First-principles data

* Lu3Ga5O12 garnet: r²SCAN DOS effective mass md* of the conduction band 0.32 m_e, effective density of states for electrons at T = 300 K 4.6e+18 cm^-3, ΔE to next CB 1.52 eV, hole mass 5.3 m_e, valence band DOS mass 9.6 m_e, effective DOS Nv (T = 300 K) 7.5e+20 cm^-3
* Pt2NiAl (Fm-3m): r2SCAN+SOC magnetic polarization J (spin only) 0.10 T
* Sr3Ir2Ga3 (Cmcm): r²SCAN real part of the relative permittivity at 633 nm -0.23, imaginary relative permittivity (2nk) at 633 nm 15
* Ti5Co4Ga (P4/mmm): r²SCAN minimum titanium–cobalt bond distance d_min 2.58 Å, minimum titanium–gallium bond distance d_min 2.73 Å
* Ca3Rh2 (R-3): r²SCAN N_3d(EF) of Ca in states/(eV·Ca atom) 0.24, N_4d(EF) of Rh in states/(eV·Rh atom) 0.51
* Ag2Al (P-62m): r²SCAN bulk modulus K 109 GPa
* Y6CO2N2 (C2/m): r²SCAN second-order elastic constant C44 97.7 GPa, second-order elastic constant C55 86.4 GPa, second-order elastic constant C66 93.5 GPa, second-order elastic constant C15 6.9 GPa, second-order elastic constant C25 0.0 GPa, second-order elastic constant C35 1.6 GPa
* Y2RhPd (P4/mmm): r²SCAN bare intraband plasma frequency ħω_p 5.58 eV, lowest of the three principal unscreened plasma energies 5.44 eV, position of the lowest plasmon resonance 11.23 eV, plasmonic figure of merit −ε′/ε″ at 633 nm 0.57, percentage of solar radiation absorbed by an opaque slab 40 %, luminous transmittance of a 10 nm thick film 45 %